Computed values

Compound	Space group	Functional	Result
BiZn2SbO6	R3	DFT-r2SCAN	energy above hull 60 meV/atom; cohesive energy 3.99 eV/atom; density 7.02 g/cm³; formation energy with spin-orbit coupling -1.448 eV/atom
monoclinic VPd8Pt2	C2/m	r²SCAN+SOC	magnetic anisotropy constant 0.44 MJ/m³; magnetic anisotropy energy 0.45 meV per magnetic atom
monoclinic Ni8Si2P	C2/m	DFT-r2SCAN	colour CIELAB (L*) 78; colour CIELAB (a*) -1; colour CIELAB (b*) 3; colour CIELAB (C*) 3
orthorhombic Rb2Fe2O(AsO4)2	Pnma	r²SCAN+U	distance to the next valence band of its spin 0.38 eV
ZrV6Ga6	Immm	DFT-r2SCAN	electrons per atom (filled shells, Ga 4p) 2.3; band centre from the Fermi level (filled shells, Ga 4p) -2.65 eV
orthorhombic Ca2Pd3Ga4	Fmmm	DFT-r2SCAN	formation energy -0.63 eV/atom
orthorhombic Ca2NiSi3	Fmmm	DFT-r2SCAN	reflectance (450 nm) 35 %; reflectance (550 nm) 42 %; reflectance (633 nm) 43 %; reflectance (650 nm) 43 %
rhombohedral BaIr2Zn	R-3m	DFT-r2SCAN	calculated band gap with spin-orbit coupling 0.00 eV
tetragonal MgRh4ZnAl2	P4/mmm	DFT-r2SCAN	interband ε2 (3 eV) 10; interband ε2 (5 eV) 3.8
Rh2ZrSb	P63/mmc	DFT-r2SCAN	states at Fermi level with spin-orbit coupling 0.54 per eV per atom
tetragonal NaTl4F12	I4/mmm	DFT-r2SCAN	volume 17.7 Å³/atom
Cs2(OH)Br	P21/m	r²SCAN+rVV10	energy above hull 22 meV/atom; cohesive energy 3.33 eV/atom; density 4.06 g/cm³
tetragonal MoPt6Ga	P4/mmm	DFT-r2SCAN	states at the Fermi level per eV per atom of its element (Mo 4d) 1.03; states at the Fermi level per eV per atom of its element (Pt 5d) 0.47; states at the Fermi level per eV per atom of its element (Ga 4s) 0.009; states at the Fermi level per eV per atom of its element (Ga 4p) 0.20
monoclinic Zn4In2Ga5	C2/m	DFT-r2SCAN	nearest neighbours (Zn–Ga) 2.56 Å; nearest neighbours (In–Ga) 2.85 Å
triclinic BaCo4InO7	P1	DFT-HSE06	calculated least direct gap 1.89 eV
trigonal YbGa2H2	P-3m1	DFT-r2SCAN	states at the Fermi level per eV per atom of its element (Yb 5d) 0.089; states at the Fermi level per eV per atom of its element (Yb 4f) 0.34; states at the Fermi level per eV per atom of its element (Ga 4s) 0.005; states at the Fermi level per eV per atom of its element (Ga 4p) 0.070; states at the Fermi level per eV per atom of its element (H 1s) 0.011